Formula	Space group	Case	Theory	Remark	Result
AlSb	-	Pt_Al center	DD-RSH-CAM	-	r_min(Pt–Sb), charge state q = +1 2.58 Å; off-centre displacement of the Pt atom at charge +1 0.20 Å; r_min(Pt–Sb), charge state q = 0 2.59 Å; off-centre displacement of the Pt atom at charge 0 0.16 Å; r_min(Pt–Sb), charge state q = -1 2.58 Å; off-centre displacement of the Pt atom at charge -1 0.06 Å
A-type La₂O₃	-	migration of the bromine interstitial, path: the lowest for long-range travel within one plane, charge +1	PBEsol	not checked against measurements	minimum eigenvalue of ΔPij = Pij(saddle) − ⟨Pij(ground state)⟩, averaged over orientations, P being the elastic dipole tensor (positive for expansion) -10.1 eV; intermediate principal value of the saddle-point elastic dipole tensor relative to the orientation-averaged ground state (positive = expansive) -5.1 eV; largest principal value of the saddle-point elastic dipole tensor relative to the orientationally averaged ground-state dipole tensor (positive for lattice expansion) 1.3 eV
α-quartz SiO₂	-	Hf_Si-Zr_Si associate, charge -1, spin 1/2, about C1 symmetry, nucleus: O with 1 Si at 1.59 Å and 1 Hf at 1.95 Å, 4.65 Å from the atom with the most spin	r²SCAN on HSE06 geometries	a lower, rearranged state exists; in a test radical the isotropic part was over 25% off the all-electron value	isotropic ¹⁷O HFCC -22.9 MHz; anisotropic ¹⁷O hyperfine coupling constant b (A∥ = a + 2b) -3.07 MHz
amorphous ternary oxide containing indium and gallium in a mole ratio of 1 to 2	-	Ga atom (with a share of the trapped electrons; neighbours O at 1.87, 1.97 and 1.99 Å; nearest metal Ga at 2.67 Å; 1.71 Å from the defect) at an O vacancy (charge 0; the missing O was bonded to 3 Ga; nearest metals Ga at 1.6 Å, Ga at 1.7 Å, Ga at 2.3 Å, Ga at 2.9 Å and Ga at 3.1 Å)	HSE06 on r²SCAN geometries	such values missed their lab check; a learned potential made the glass	C_Q(⁷¹Ga) -27.7 MHz; η (EFG) 0.48
first intermediate (INT1) in the aqueous reaction of H₃PO₄ with SiF₃-NHSiH₃ (silicon nitride cluster model, Si-N scission)	-	4 further explicit waters, etchant at 1 mol/L, associative path; at this point: adduct	B3LYP-D4/C-PCM	-	Si–N(leaving group) distance 1.705 Å; Si–O distance to the incoming group 1.818 Å; bond angle between the newly attached and departing groups 88 °
gas-phase electron–CrOF₄ collision process yielding the CrOF₃⁺ fragment ion, a neutral F atom and 2 free electrons	-	-	CCSD(T)//ωB97X-D3(BJ)	not checked against measurements; some of this molecule's thresholds have a large triples correction	thermodynamic energy threshold E_thr at 0 K 12.87 eV
reaction Ir(acac)(CO)2* → Ir(CH3C(O)CC(CH3)O)(CO)2* + H* on Ir(211) precovered with 5.5 H per nm²	-	1.82 nm² cell, acac: acetylacetonate	harmonic transition-state theory on r²SCAN+rVV10//rev-vdW-DF2	the same calculation in rev-vdW-DF2 missed its lab check on clean surfaces' barriers; an adsorbed state may be short-lived; the barrier may be far too high, as the path may not begin at the reactant's lowest pose; may be too fast, as any rise to the separated fragments isn't counted	log10(k1/s⁻¹), forward step, T = 200 °C 6.9; log10(k1/s⁻¹), forward step, T = 300 °C 8.1; log10(k1/s⁻¹), forward step, T = 400 °C 9.0
WC	#187	Sn_C center, chemical potentials bounded by the elemental phases or spontaneous vacancy formation, competing compounds not considered	optB86b-vdW on r²SCAN geometries	not checked against measurements	dissolution energy of Sn from bulk Sn (W-rich) 9.14 eV; dissolution energy of Sn from bulk Sn (C-rich) 9.63 eV